W3 on θ-TaN(0001) terminated by a full NH layer in place of the next N | PBEsol (remark: an idealized termination; the same calculation in r2SCAN+rVV10 missed its lab check; reactions weren't searched for, so a lower one may exist) | energy of the configuration with broken surface bonds relative to the lowest-energy intact one: -1.46 eV
Mo_6/ML-MoSe2 (ML = monolayer) | r2SCAN+rVV10 (remark: this method missed its lab check; reactions weren't searched for, so a lower one may exist) | energy of the configuration with broken surface bonds relative to the lowest-energy intact one: -2.60 eV
Cu_n (n = 5) on O-precovered Ru(0001) (¼ ML O in hcp hollows, 2×2 periodicity) | r2SCAN+rVV10 (remark: the slab's magnetism may be an artefact; this method missed its lab check; reactions weren't searched for, so a lower one may exist) | energy of the configuration with broken surface bonds relative to the lowest-energy intact one: -0.22 eV
6-atom Mo nucleus on low-cristobalite SiO2(101) covered with 4.9 NH2 per nm² | r2SCAN+rVV10 (remark: the surface is metastable, as it has a lower form; this method missed its lab check; reactions weren't searched for, so a lower one may exist) | energy of the configuration with broken surface bonds relative to the lowest-energy intact one: -0.51 eV
3-atom Mo nanocluster on β-Si3N4(10-10) whose surface holds 4.5 NH2 and 4.5 NH per nm² | r2SCAN+rVV10 (remark: this method missed its lab check; reactions weren't searched for, so a lower one may exist) | energy of the configuration with broken surface bonds relative to the lowest-energy intact one: -1.20 eV
Mo ad-cluster of 5 atoms on Cu(100) | r2SCAN+rVV10 (remark: this method missed its lab check; reactions weren't searched for, so a lower one may exist) | energy of the configuration with broken surface bonds relative to the lowest-energy intact one: -0.88 eV
a 6-atom Cu cluster on Si(100)-(2×1), with one Cl on each dimer atom | r2SCAN+rVV10 (remark: this method missed its lab check; reactions weren't searched for, so a lower one may exist) | energy of the configuration with broken surface bonds relative to the lowest-energy intact one: -2.93 eV
Ta_2/ML-WS2 (ML = monolayer) | r2SCAN+rVV10 (remark: this method missed its lab check; reactions weren't searched for, so a lower one may exist) | energy of the configuration with broken surface bonds relative to the lowest-energy intact one: -0.86 eV
a 3-atom Cu cluster on Ge(100)-(2×1), with one H on each dimer atom | r2SCAN+rVV10 (remark: this method missed its lab check; reactions weren't searched for, so a lower one may exist) | energy of the configuration with broken surface bonds relative to the lowest-energy intact one: -0.76 eV
a 4-atom Mo cluster on TiN(111), with a full layer of NH in the places of the next N | r2SCAN+rVV10 (remark: an idealized termination; this method missed its lab check; reactions weren't searched for, so a lower one may exist) | energy of the configuration with broken surface bonds relative to the lowest-energy intact one: -1.66 eV
a 3-atom Ru cluster on monolayer 1T-HfS2 | r2SCAN+rVV10 (remark: this method missed its lab check; reactions weren't searched for, so a lower one may exist) | energy of the configuration with broken surface bonds relative to the lowest-energy intact one: -1.41 eV
Fe_2/ML-MoS2 (ML = monolayer) | r2SCAN+rVV10 (remark: this method missed its lab check; reactions weren't searched for, so a lower one may exist) | energy of the configuration with broken surface bonds relative to the lowest-energy intact one: -1.33 eV
1T-SnS2-monolayer-supported Cu3 cluster | r2SCAN+rVV10 (remark: this method missed its lab check; reactions weren't searched for, so a lower one may exist) | energy of the configuration with broken surface bonds relative to the lowest-energy intact one: -2.16 eV
a 3-atom Re cluster on monolayer WSe2 | r2SCAN+rVV10 (remark: this method missed its lab check; reactions weren't searched for, so a lower one may exist) | energy of the configuration with broken surface bonds relative to the lowest-energy intact one: -3.11 eV